Formula; Space group; System; Theory; Cell volume per atom [Å³/atom]
monoclinic Mo1 O4 Se1; #10; at 2.5 GPa; PET-OMat-S (machine-learned potential); 11.8